DFT results

According to rVV10, Cu2RhI6 (R-3) has an elastic modulus C33 of 28.26 GPa, an elastic modulus C44 of 3.76 GPa and an isotropic Poisson ratio (VRH) of 0.422. At the GGA-PBEsol level, the calcium copper bismuth antimonide Ca2Cu2BiSb (P-4m2, no. 115) shows an elastic modulus C33 of 116.8 GPa, an elastic modulus C44 of 32.82 GPa, an isotropic Poisson ratio (VRH) of 0.242, a polycrystalline longitudinal elastic wave velocity vl of 4.067 km/s, an isotropic aggregate VS of 2.373 km/s and a Debye temperature (elastic) of 275.9 K. According to GGA-PBEsol, HfRh4Ag2Si (P4/mmm) (on the lattice of HfRh4Zn2Si) has an elastic modulus C33 of 317.2 GPa, an elastic modulus C44 of 124.6 GPa, an isotropic Poisson ratio (VRH) of 0.398, a polycrystalline longitudinal elastic wave velocity vl of 5.461 km/s, an isotropic aggregate VS of 2.245 km/s and a Debye temperature (elastic) of 315.8 K. According to r²SCAN, Ca4MgIn3 intermetallic (R-3m, no. 166) has an elastic modulus C33 of 87.82 GPa, an elastic modulus C44 of 19.56 GPa, an isotropic Poisson ratio (VRH) of 0.234, a polycrystalline longitudinal elastic wave velocity vl of 4.142 km/s, an isotropic aggregate VS of 2.441 km/s and a Debye temperature (elastic) of 263.0 K. According to HSE12s, LaYNi4Ga2 (P-6m2) has an elastic modulus C33 of 127.4 GPa, an elastic modulus C44 of 24.85 GPa, an isotropic Poisson ratio (VRH) of 0.330, a polycrystalline longitudinal elastic wave velocity vl of 4.438 km/s, an isotropic aggregate VS of 2.234 km/s and a Debye temperature (elastic) of 289.3 K. At the GGA-PBEsol level, LaAu3Al2 intermetallic (P6/mmm, no. 191) shows an elastic modulus C33 of 198.9 GPa, an elastic modulus C44 of 49.31 GPa, an isotropic Poisson ratio (VRH) of 0.337, a polycrystalline longitudinal elastic wave velocity vl of 3.963 km/s, an isotropic aggregate VS of 1.966 km/s and a Debye temperature (elastic) of 243.6 K. At the r²SCAN level, TiMoSi2C4 (P3m1) shows an elastic modulus C33 of 365.8 GPa, an elastic modulus C44 of 66.91 GPa, an isotropic Poisson ratio (VRH) of 0.305, a polycrystalline longitudinal elastic wave velocity vl of 8.640 km/s, an isotropic aggregate VS of 4.580 km/s and a Debye temperature (elastic) of 671.5 K. According to r²SCAN, TaCo2Al3 intermetallic (P4/mmm, no. 123) has an elastic modulus C33 of 273.5 GPa, an elastic modulus C44 of 150.0 GPa, an isotropic Poisson ratio (VRH) of 0.238, a polycrystalline longitudinal elastic wave velocity vl of 6.485 km/s, an isotropic aggregate VS of 3.802 km/s and a Debye temperature (elastic) of 534.2 K. At the GGA-PBEsol level, RuNi3Al4 intermetallic (P4/mmm, no. 123) shows an elastic modulus C33 of 238.5 GPa, an elastic modulus C44 of 127.8 GPa, an isotropic Poisson ratio (VRH) of 0.309, a polycrystalline longitudinal elastic wave velocity vl of 6.646 km/s, an isotropic aggregate VS of 3.492 km/s and a Debye temperature (elastic) of 506.3 K. According to AM05, RbMgCuTe2 (I-4m2) has an elastic modulus C33 of 33.41 GPa, an elastic modulus C44 of 8.86 GPa, an isotropic Poisson ratio (VRH) of 0.279, a polycrystalline longitudinal elastic wave velocity vl of 2.799 km/s, an isotropic aggregate VS of 1.550 km/s and a Debye temperature (elastic) of 166.1 K. At the r²SCAN level, Sr2AuO2I (R-3m) shows an elastic modulus C33 of 83.14 GPa, an elastic modulus C44 of 13.49 GPa, an isotropic Poisson ratio (VRH) of 0.335, a polycrystalline longitudinal elastic wave velocity vl of 3.528 km/s, an isotropic aggregate VS of 1.756 km/s and a Debye temperature (elastic) of 200.7 K. At the DFT-LDA level, the hafnium cobalt nickel silicide Hf2Co3NiSi4 (P-4m2, no. 115) shows an elastic modulus C33 of 357.8 GPa, an elastic modulus C44 of 118.6 GPa, a maximum spin magnetic moment on a single atom of 0.000 μB, an isotropic Poisson ratio (VRH) of 0.283, a polycrystalline longitudinal elastic wave velocity vl of 6.214 km/s and an isotropic aggregate VS of 3.416 km/s. According to GGA-PBEsol, Hf4GaGeC2 (P-6m2, no. 187) has an elastic modulus C33 of 279.7 GPa, an elastic modulus C44 of 114.5 GPa, an isotropic Poisson ratio (VRH) of 0.220, a polycrystalline longitudinal elastic wave velocity vl of 5.103 km/s, an isotropic aggregate VS of 3.057 km/s and a Debye temperature (elastic) of 402.1 K. According to r²SCAN, Ca2Ir4ZnSn3 intermetallic (P-4m2, no. 115) has an elastic modulus C33 of 176.9 GPa, an elastic modulus C44 of 26.22 GPa, an isotropic Poisson ratio (VRH) of 0.392, a polycrystalline longitudinal elastic wave velocity vl of 3.941 km/s, an isotropic aggregate VS of 1.659 km/s and a Debye temperature (elastic) of 203.8 K. According to AM05, RbLiZnS2 (I-4m2) has an elastic modulus C33 of 54.83 GPa, an elastic modulus C44 of 17.51 GPa, an isotropic Poisson ratio (VRH) of 0.232, a polycrystalline longitudinal elastic wave velocity vl of 4.230 km/s, an isotropic aggregate VS of 2.499 km/s and a Debye temperature (elastic) of 298.0 K. At the r2SCAN+D3(BJ) level, FeO4 (I-42m) (on the lattice of RuO4) shows an elastic modulus C33 of 9.97 GPa, an elastic modulus C44 of 3.65 GPa and an isotropic Poisson ratio (VRH) of 0.186.